First-principles data

Sn2LaCa3 [P-3m1] | PET-MAD-S 1.6 (machine-learned potential) | isotropic shear modulus μ (Hill approximation): 25.89 GPa | polycrystalline Young's modulus (Hill): 64.53 GPa | maximum phonon frequency at Γ (simulation cell): 208.6 1/cm | Poisson's ratio (Hill): 0.246 | longitudinal wave velocity of the polycrystalline aggregate: 4.135 km/s | S-wave velocity of the polycrystalline material: 2.400 km/s
ScAl3Ga4S12 [R3] | PET-OMat-S (machine-learned potential) | Debye characteristic temperature from elastic data: 382.8 K
ordered Sc0.75In0.25N [Cmmm], neutral missing Sc atom (V_Sc) (site 2 of 2), 32-atom cell | HSE03 (remark: doubtful) | calculated widest DOS gap near the Fermi level E_F: 0.715 eV | total spin moment per cell: 3 Bohr magnetons | largest single-site spin moment (m_max): 0.416 Bohr magnetons
GaIn3Te2Se2 [P3m1], Bi atom occupying a Te lattice site (Bi_Te) (site 1 of 2), 1 in 8 | HSE06 | calculated E_gap (HOMO-LUMO): 0.000 eV
(11-20)-oriented In2TlP3 surface [P3m1], 4.2 Å film | PBEsol | average nearest-neighbor distance ⟨d_NN⟩: 2.499 Å | vertical distance between the film's topmost and bottommost nuclei: 2.682 Å | minimum nearest-neighbour distance: 2.483 Å
ordered GaTe0.5S0.5, two-dimensional structure | HSE06@PBE | ionization potential (IP): 6.0 eV
L12 In3Sc | revPBE | density of states within about 0.2 eV of the Fermi energy: 0.515 states/eV per atom
CuScAsCl [R3m], sheet, 1 layer | HSE06 | net magnetization: 0.2 μB per atom
ordered MoS1.5Te0.5 [Cm], two-dimensional structure, 2 layers | GLLB-SC | effective mass of electrons: 0.58 m_e
MgCdZn4S4Se2 [C222] | PET-OMat-S (machine-learned potential) | ΔH_f: -0.8 eV per atom
Hf4AuCu [C2/m] | PBE | ΔH_f: -0.3 eV per atom
(001)-oriented B1 zirconium nitride surface, 6.9 Å film | RPBE | γ_surf: 1.3 J/m^2
ordered Sc0.5In0.5N [C2/m] | vdW-DF-cx (remark: doubtful: it includes the strain energy of another functional's geometry) | ΔH_f: -1.0 eV per atom
(0001)-oriented CrSr3N3 surface [P63/m], 5.2 Å film | PBEsol | electron affinity (EA): 1.9 eV
CaCuF4 [I4/mcm], neutral Cu vacancy, 24-atom cell | PBE | total spin moment per cell: 1 Bohr magnetons | largest single-site spin moment (m_max): 0.415 Bohr magnetons
hafnium silicon telluride (HfSiTe), Br atom occupying a Te lattice site (Br_Te) in a sheet, under +0.5% of biaxial strain in its plane, 1 in 8 | rev-vdW-DF2 (remark: doubtful) | work function φ: 4.6 eV